MACE-MPA-0 (machine-learned potential) gives Pt₄Ni₆LiAu (No. 139) (in the unit cell of Pt₄Pd₆LiAu) a lowest Γ-point phonon frequency excluding acoustic modes (imaginary reported as negative) of 40.13 cm-1.